Q: What does r2SCAN give for an O atom (bonded to 2 In and 1 Ga at 2.02 to 2.06 Å) in amorphous In-Ga-Zn oxide (In:Ga:Zn = 2:1:1) (defect-free, quenched sample 7) (remark: such values missed their lab check; a learned potential made the glass)?
A: The ¹⁷O quadrupole coupling constant (C_Q) is 5.71 MHz and the η_Q is 0.46.